Computed values

- HfSb2(312) [I4/mcm, No. 140]: r²SCAN+rVV10 E_surf 1.24 J/m^2
- La2MgPtO6 [P21/c]: r2SCAN density 7.91 g cm⁻³, energy above the lowest-energy combination of other phases -61 meV atom⁻¹, atomisation energy per atom 5.97 eV per atom
- Lu2Y5Ni2(100) [C2/c, No. 15]: r2SCAN (remark: on (100), next to Y) activation barrier Ea for dissociative adsorption of CH4(g) calculated with the r2SCAN functional 0.56 eV, DFT-r2SCAN reaction barrier for CH4 dissociation from the adsorbed molecular precursor 0.69 eV, DFT-r2SCAN transition-state energy for bond cleavage in CH4 0.56 eV, r2SCAN dissociative adsorption energy of CH4 (adjacent fragments) -1.17 eV
- Ba2ScCl7 [P42/m, No. 84]: r2SCAN volume 31.1 Å^3/atom